Simulation summary

Task: estimate the r2SCAN+rVV10 result for NaBiSe2 (No. 166).
Answer: ΔEf -0.86 eV/atom